compound	space group	functional	remark	magnetic moment [Bohr magnetons per atom]
Cu₂Ga₂TaSe₅	Cm, No. 8	r2SCAN+rVV10	-	0.00
CrRuO₅	Immm, No. 71	r2SCAN+rVV10	-	0.00
Ho₂CrO₅	Pnma, No. 62	r2SCANh	4f moments left out	0.00
manganese mononitride (MnN)	P6₃/mmc, No. 194	r2SCAN+rVV10	-	0.00
BiAlO₃	Pna2₁, No. 33	r2SCAN meta-GGA	-	0.00
bismuth (Bi)	I4₁/a, No. 88	r2SCAN+rVV10	-	0.00
Sr3RuSb3	P3m1	r2SCAN meta-GGA	-	0.00
HfRu2Se6	Pm	r2SCAN+rVV10	-	0.00
tantalum mononitride (TaN)	P6̄, No. 174	r2SCAN meta-GGA	-	0.00
TiW₂Ni	P2₁/m, No. 11	r2SCAN meta-GGA	-	0.00
BaZr3O4N2	Cm	r2SCAN meta-GGA	-	0.00
CrCu₁₁	P2/c, No. 13	r2SCAN meta-GGA	-	0.00